Calculated properties

Q: What does HSE06 give for BeZnSe2 in Pmc21?
A: The mean atomic volume is 19.9 Å³ per atom.

Q: What does TPSS give for BaPbTi2O6 in Pmm2 (remark: doubtful: it includes the strain energy of another functional's geometry)?
A: The E_form is -2.78 eV/atom.

Q: What does PBEsol+U give for orthorhombic V₂MoO₈ in Cmm2, No. 35 ([100] axis strained uniaxially by -0.75%)?
A: The directionally averaged hole effective mass (harmonic mean) is 1.964 m_0, the energy difference ΔE with respect to the unstrained lattice is 0.553 meV/atom and the σ (uniaxial, tension positive) is -1.789 GPa.

Task: estimate the HISS result for hexagonal vanadium-gallium in P6₃/mmc, No. 194 (keeping the V₃Sn lattice).
Answer: net spin moment 1.20 Bohr magnetons per atom

Q: What does HSE06 give for Mg6FeCoC8 in P-1 (remark: doubtful)?
A: The mean atomic volume is 11.7 Å³ per atom.

Task: estimate the r²SCAN result for tetragonal FeTi₂Si₂ in P4/mbm, No. 127 ((100) biaxial strain, ε = +1%) (remark: doubtful).
Answer: energy difference ΔE with respect to the unstrained lattice 1.737 meV/atom and mean in-plane stress σ∥ (positive = tensile) 2.429 GPa

Task: estimate the PET-OMat-S (machine-learned potential) result for tetragonal Pt₂CoAl₃ in P4/mmm, No. 123.
Answer: min. optical phonon freq. at Γ (imag. as negative) 49.63 cm^-1

Q: What does PBEsol give for hexagonal Co₆BPb₂ in P6̄2m, No. 189?
A: The E_form is 0.28 eV/atom.